Simulation summary

Ta3Ru [Fm-3m, #225]
functional: PBEsol
electron-phonon coupling constant λ: 0.253
electrons' mean free path at 300 K: 12.97 nm

In4As3Sb [R3m], -1.5% biaxial strain in the (0001) plane, other dimensions held
functional: PBEsol
remark: without LO-TO splitting
top optical phonon: 221 cm⁻¹

Sc2AgZn [Cmcm, #63]
functional: r2SCAN+D3(BJ)-ATM
volume: 19.0 Å³ per atom

MnCd3O4 [Pmmm, #47], on the lattice of MgCd3O4
functional: HSE06
net moment: 0.62 μB per atom

Ga6NP5 [Pmm2]
functional: PET-OMat-S (machine-learned potential)
remark: without LO-TO splitting
top optical phonon: 538 cm⁻¹

Nb6ReAl [Pm-3, #200]
functional: PBEsol
Poisson's ratio (Hill average): 0.326
longitudinal speed of sound in a polycrystal: 5.708 km/s
transverse speed of sound in a polycrystal: 2.899 km/s
elastic Debye temperature: 377.0 K

NbTa2Mo [F-43m, #216]
functional: HISS
calculated band gap: 0.00 eV

LuSc2S4 [C2/m, #12]
functional: PBEsol
volume: 20.1 Å³ per atom

HgGaAlTe2Se2 [C2, #5]
functional: r2SCAN
hole mass (harmonic mean over directions): 0.310 m_e
highest zone-centre vibration of the computed cell: 341.2 cm⁻¹
energy of mixing from HgGaAlTe4 and HgGaAlSe4 in the I-4 structure: 8.822 meV/atom

Sn4PbSe5 [I4/m, #87], at 2 GPa
functional: PBEsol
volume: 25.9 Å³ per atom

InGaAl2N4 [P-42m], +2.4% biaxial strain in the (110) plane
functional: HSE06
calculated band gap: 2.73 eV

YCo2GeAs [Fmm2, #42]
functional: r2SCAN+rVV10
volume: 15.5 Å³ per atom

TaW3Mo3Al [R3]
functional: PBEsol
elastic constant C33: 357.0 GPa
elastic constant C44: 141.2 GPa
Poisson's ratio (Hill average): 0.319
longitudinal speed of sound in a polycrystal: 5.370 km/s
transverse speed of sound in a polycrystal: 2.770 km/s
elastic Debye temperature: 368.7 K

Ga2TeSe [R3m, #160]
functional: optB88-vdW
shear modulus (Hill average): 18.80 GPa
Young's modulus (Hill average): 47.33 GPa
elastic constant C11: 79.20 GPa
elastic constant C12: 23.57 GPa
elastic constant C13: 15.84 GPa

LaPd3Au2 [P6/mmm, #191]
functional: MACE-MPA-0 (machine-learned potential)
volume: 20.0 Å³ per atom

TlGaSSe [R3m, #160]
functional: rVV10
lowest optical phonon at the zone centre (negative if imaginary): 20.19 cm⁻¹

Ag5PdSn2 [I4/mmm, #139]
functional: r2SCAN
bulk modulus: 101 GPa

pyrochlore Lu2Ti2O7 [Fd-3m, #227], -0.5% uniaxial strain along [001]
functional: HSE06
calculated smallest direct gap: 4.324 eV

Al7P4Sb2As [P1, #1]
functional: r2SCAN
mean electronic relative permittivity: 8.508
long-wavelength refractive index (mean over directions): 2.917

PdAuZn [I4mm, #107], +0.75% biaxial strain in the (001) plane
functional: MS-PBEl
density of states within about 0.2 eV of the Fermi level: 0.286 states/eV per atom
mean Fermi velocity: 9.096 10⁵ m/s
energy relative to the unstrained cell: 0.624 meV/atom
mean in-plane stress, positive in tension: 0.982 GPa

Pd4AgAu3 [R-3m]
functional: PBEsol
volume: 15.7 Å³ per atom

Ca3CuSn2 [P4/mmm, #123]
functional: HSE06
energy of formation: -0.44 eV per atom

Cu2In3 [P-3m1, #164], on the lattice of Pd2In3
functional: HSE06
density of states within about 0.2 eV of the Fermi level: 0.332 states/eV per atom

KMg4P3 [R-3m, #166]
functional: HSE06
volume: 23.3 Å³ per atom